{"compound": "delafossite palladium cobalt oxide", "method": "phonons alone in PBEsol, at 300 K", "300 K mean free path of conduction electrons [nm]": 48.0}
{"compound": "Ag₄O", "space_group": "P4̄3m, #215", "method": "phonons alone in PBEsol, at 300 K", "300 K mean free path of conduction electrons [nm]": 20.4}